Crystal	Symmetry	System	observed	Functional	Result
Sc4Mg3	I4/mmm	-	-	r²SCAN+rVV10	calculated density 2.56 g/cm³; E_hull (compound itself excluded from the hull) 9 meV per atom; atomization energy per atom 3.21 eV atom⁻¹; DOS at EF 0.93 per eV per atom
KCu4AsS4	P21	-	-	r²SCAN	calculated density 4.26 g/cm³; E_hull (compound itself excluded from the hull) 21 meV per atom; atomization energy per atom 3.58 eV atom⁻¹
AuAg₂CsTe₂	No. 12	-	-	r²SCAN+rVV10	calculated density 7.47 g/cm³; E_hull (compound itself excluded from the hull) 34 meV per atom; atomization energy per atom 3.08 eV atom⁻¹
BiZn₂Y₅	No. 140	-	-	r²SCAN	calculated density 6.06 g/cm³; E_hull (compound itself excluded from the hull) -11 meV per atom; atomization energy per atom 3.74 eV atom⁻¹; DOS at EF 0.63 per eV per atom
CoZr₂Ge₂	No. 12	-	-	r²SCAN	calculated density 7.60 g/cm³; E_hull (compound itself excluded from the hull) 3 meV per atom; atomization energy per atom 5.52 eV atom⁻¹; DOS at EF 0.36 per eV per atom
In₂CuAgS₄	No. 82	-	-	r²SCAN	calculated density 4.81 g/cm³; E_hull (compound itself excluded from the hull) 6 meV per atom; atomization energy per atom 3.52 eV atom⁻¹
Ag₃₂WY₃₁	No. 229	-	-	r²SCAN	calculated density 7.05 g/cm³; E_hull (compound itself excluded from the hull) 51 meV per atom; atomization energy per atom 3.82 eV atom⁻¹; DOS at EF 0.60 per eV per atom
zirconium(IV) silicate	No. 141	-	density = 4.7 g/cm³ (α)	r²SCAN+rVV10	calculated density 4.66 g/cm³; E_hull (compound itself excluded from the hull) -51 meV per atom; atomization energy per atom 7.18 eV atom⁻¹
chalcopyrite copper indium disulfide	No. 122	-	density = 4.75 g/cm³ (chalcopyrite)	r²SCAN	calculated density 4.76 g/cm³; E_hull (compound itself excluded from the hull) -43 meV per atom; atomization energy per atom 3.68 eV atom⁻¹
full-Heusler GaHfCo₂	-	-	-	r²SCAN	calculated density 11.14 g/cm³; E_hull (compound itself excluded from the hull) -72 meV per atom; atomization energy per atom 5.12 eV atom⁻¹; DOS at EF 0.24 per eV per atom
In₂ScS₄	No. 166	-	-	rev-vdW-DF2	calculated density 3.95 g/cm³; E_hull (compound itself excluded from the hull) 111 meV per atom; DOS at EF 0.51 per eV per atom
Co₂Mg₃Y₄	No. 10	-	-	r²SCAN+rVV10	calculated density 4.20 g/cm³; E_hull (compound itself excluded from the hull) 23 meV per atom; atomization energy per atom 3.74 eV atom⁻¹; DOS at EF 0.71 per eV per atom
ThNa₂Se₃	No. 12	-	-	r²SCAN+rVV10	calculated density 5.30 g/cm³; E_hull (compound itself excluded from the hull) -116 meV per atom; atomization energy per atom 4.55 eV atom⁻¹
hexagonal GaInO₃	No. 194	-	-	r²SCAN	calculated density 6.69 g/cm³; E_hull (compound itself excluded from the hull) -2 meV per atom; atomization energy per atom 4.69 eV atom⁻¹
GaNi₂Pu	No. 51	-	-	r²SCAN+rVV10	calculated density 11.23 g/cm³; E_hull (compound itself excluded from the hull) 8 meV per atom; atomization energy per atom 4.56 eV atom⁻¹; DOS at EF 0.60 per eV per atom
SnInSc	No. 141	-	-	r²SCAN	calculated density 6.71 g/cm³; E_hull (compound itself excluded from the hull) 16 meV per atom; atomization energy per atom 3.68 eV atom⁻¹; DOS at EF 0.40 per eV per atom
Sb3AsTe6	R3m	-	-	r²SCAN+rVV10	calculated density 6.33 g/cm³; E_hull (compound itself excluded from the hull) 8 meV per atom; atomization energy per atom 2.74 eV atom⁻¹
Zn₂Ba₅	No. 15	-	-	r²SCAN+rVV10	calculated density 4.21 g/cm³; E_hull (compound itself excluded from the hull) 46 meV per atom; atomization energy per atom 2.15 eV atom⁻¹; DOS at EF 0.91 per eV per atom
MnP-type chromium(III) phosphide	-	-	density = 5.49 g/cm³ (theoretical density)	PBEsol	calculated density 5.87 g/cm³; DOS at EF 0.72 per eV per atom
YHf3N4	P63/mmc	-	-	r²SCAN	calculated density 11.55 g/cm³; E_hull (compound itself excluded from the hull) 39 meV per atom; atomization energy per atom 7.20 eV atom⁻¹; DOS at EF 0.28 per eV per atom
Zr₂F	No. 136	nonmagnetic calculation	-	r²SCAN	calculated density 6.38 g/cm³; atomization energy per atom 5.30 eV atom⁻¹; DOS at EF 0.828 per eV per atom
NaCu9Si3	C2/m	-	-	r²SCAN	calculated density 6.82 g/cm³; E_hull (compound itself excluded from the hull) 46 meV per atom; atomization energy per atom 3.90 eV atom⁻¹; DOS at EF 0.24 per eV per atom
SnCd₃Ag₄	No. 51	-	-	r²SCAN	calculated density 9.47 g/cm³; E_hull (compound itself excluded from the hull) 50 meV per atom; atomization energy per atom 2.25 eV atom⁻¹; DOS at EF 0.28 per eV per atom
Zr6CO	R32	-	-	r²SCAN	calculated density 6.42 g/cm³; E_hull (compound itself excluded from the hull) 51 meV per atom; atomization energy per atom 6.56 eV atom⁻¹; DOS at EF 0.87 per eV per atom